DFT results

## TaW2 in C2/m, (001) surface, 12.1 Å film
optPBE-vdW results
remark: doubtful: it includes the strain energy of another functional's geometry
surface formation energy: 3.42 J/m2